Simulation summary

## the reaction Ru(C6H6)(chd)* → Ru(cyclo[CCHCHCHCHCH])(chd)* + H* on Al-terminated RuAl(100) precovered with 1.2 chd per nm², 1.61 nm² cell, chd: 1,3-cyclohexadiene
harmonic transition-state theory on r²SCAN+rVV10//rev-vdW-DF2 results
remark: the same calculation in rev-vdW-DF2 missed its lab check on clean surfaces' barriers; the barrier may be too low, as DFT didn't follow the whole path; any barrier to entering the layer is left out; may be too fast, as any rise to the separated fragments isn't counted
log10 of the unblocked reaction probability per gas-surface encounter at 300 °C (no blocking by the layer): -5.2

## O vacancy with one H inside, in amorphous InHfO (cation ratio In:Hf = 5:1), Fermi level at the conduction-band minimum, relative to ½O2 and ½H2
HISS results
remark: a learned potential made the glass; not checked against measurements; some of its traps are shallow in r2SCAN, and may ionise in a larger cell
root-mean-square deviation of the formation energy from its site average, charge -1: 0.74 eV

## CF2* dissociation to CF* + F* at the (111) surface of platinum
optB88-vdW//rev-vdW-DF2 results
remark: not checked against measurements
reaction energy with each species adsorbed separately: 0.05 eV

## elementary step CH3C(CH3)NCHCH* + * → CH3CCH3* + CHCHN* on Al-terminated NiAl(100)
rev-vdW-DF2 results
remark: this method missed its lab check
forward activation barrier from the adsorbed reactant: 0.82 eV

## amorphous indium gallium zinc oxide with an atomic ratio of In:Ga:Zn = 5:1:6, In atom (bonded to 5 O; 3.96 Å from the defect) at interstitial H (charge +1; as a hydroxyl; nearest metals Zn at 2.4 Å, Zn at 2.4 Å, In at 2.6 Å, Ga at 2.7 Å and In at 2.9 Å)
DFT (r2SCAN) results
remark: such values missed their lab check, which had only other elements; a learned potential made the glass
nuclear quadrupole interaction constant C_Q(¹¹⁵In): 137 MHz
asymmetry parameter of the nuclear quadrupole interaction: 0.33

## bare TiN(100), C atom (in CH3AlCl; bonded to 3 H and Al) of the adsorbed product of the step AlMe2Cl → AlMeCl* + Me*, coverage 0.86 per nm²
r²SCAN ΔSCF on r²SCAN+rVV10 geometries results
remark: not checked against measurements; the program warned about the relaxation's electronic state; the product may have lower forms
ΔBE(C 1s) vs. C bonded to 3 H and Al in AlMe2Cl(g) (adsorbate-free surface work function added): -2.95 eV
initial-state part of the C 1s shift (relative to C bonded to 3 H and Al in gaseous AlMe2Cl, after adding the adsorbate-free surface's work function): -0.62 eV
final-state (screening) part of the C 1s shift (relative to C bonded to 3 H and Al in gaseous AlMe2Cl, after adding the adsorbate-free surface's work function): -2.33 eV

## La/F co-substituted polar orthorhombic ZrO2, La at 6.25% of the cation sublattice and F at 3.12% of the anion sublattice, zero external stress, single Zr30La2O62F2 SQS cell, concerted ferroelectric switching via tetragonal geometry
HSE06 on r²SCAN+rVV10 geometries results
calculated bandgap energy (at the transition state): 5.70 eV

## ordered Hf0.5Zr0.5O2 (space group Pc), Al_Hf–Si_Hf center, polar orthorhombic phase, Hf and Zr in alternate (001) planes, charge -1, C1 symmetry, local vibrational mode: the highest of 3
DFT (r2SCAN) results
normalized kinetic energy distribution (KED) weight in the mode for a neighboring O atom 1.64 Å away from the defect's Si: 0.41
KE(defect Si)/KE(mode): 0.36
normalized kinetic energy distribution (KED) weight in the mode for a neighboring O atom 1.65 Å away from the defect's Si: 0.16
normalized kinetic energy distribution (KED) weight in the mode for a neighboring O atom 1.68 Å away from the defect's Si: 0.02

## Si on Zr's site in amorphous ZrB2, mean over sites
PBEsol on r²SCAN geometries results
remark: not checked against measurements; a learned potential made the glass; some hops end in hardly any well; sites were chosen for an easy hop of the host's atom
hopping barrier to a neighbouring vacant Zr site: 0.56 eV

## the reaction CO* → C* + O* on Mo(110) precovered with 6.2 Br per nm², 1.12 nm² cell
harmonic transition-state theory on rev-vdW-DF2 results
remark: this method missed its lab check on clean surfaces' barriers; the barrier may be too high, as the path starts above the reactants' lowest state
log10(k1/s⁻¹), forward step, T = 200 °C: 1.4
log10(k1/s⁻¹), forward step, T = 300 °C: 3.2
log10(k1/s⁻¹), forward step, T = 400 °C: 4.5
log10(k_rev/s⁻¹) at 300 °C, per site at unit coverages: -9.0

## fragmentation of adsorbed SiH3CH3 into adsorbed SiH2CH3 and one hydrogen adatom on the Si-terminated (111) face of C54 TiSi2 precovered with titanium at an areal density of 17.6 atoms/nm², in-plane cell area 1.36 nm²
harmonic transition-state theory on rev-vdW-DF2 results
remark: this method missed its lab check on clean surfaces' barriers; the program warned about an electronic state; an adsorbed state may be short-lived; it may split as it lands
log10(k1/s⁻¹), forward step, T = 200 °C: 12.8
log10(k1/s⁻¹), forward step, T = 300 °C: 12.8
log10(k1/s⁻¹), forward step, T = 400 °C: 12.9

## Na2Si2O5 glass, one He atom, energetically preferred site in one glass model, centered 2.71 Å from the nearest atom of the unperturbed network, closest approach He–Na at 2.72 Å
PBE0-D3(BJ) on r²SCAN+rVV10 geometries results
remark: not checked against measurements; a learned potential made the glass
solution energy E_sol (gas-phase reference, negative = bound): -0.04 eV